Calculations on monoclinic La4O3S3 in P2/m, No. 10 (at a pressure of 6 GPa) with DFT-PBEsol yield a V/N of 19.7 Å^3/atom.